Formula & System & Theory & Result \\
\hline
2H-AlN & complex formed by a Hf substitutional on Al and a vacancy on the N sublattice, charge 0, spin 1, about Cs symmetry, nucleus: Al with 4 N at 1.89 to 1.93 Å, 4.82 Å from the atom with the most spin & HSE06 hybrid DFT & e²qQ/h of ²⁷Al 3.97 MHz; asymmetry parameter of the electric-field-gradient (EFG) tensor 0.01; integrated spin magnetization in the atom's Voronoi volume 0.007 electrons; spin-up minus spin-down s occupation in the atom's PAW sphere 0.001 electrons; p contribution to the site's PAW-sphere spin magnetisation 0.002 electrons; d-orbital spin population in the atom's PAW sphere 0.001 electrons \\
corundum (Al2O3) & Na substitutional on Al, charge 0, spin 1, about C1 symmetry, nucleus: Al with 6 O at 1.83 to 2.00 Å, 1.86 Å from the atom with the most spin, mean of 2 alike & DD-PBE0 on HSE06 geometries & e²qQ/h of ²⁷Al -2.18 MHz; integrated spin magnetization in the atom's Voronoi volume -0.004 electrons \\